- realgar (arsenic monosulfide) (P21/c): r²SCAN+rVV10 magnetic moment 0.00 μB per atom
- tantalum germanide TaGe (Pnma): r2SCAN meta-GGA magnetic moment 0.00 μB per atom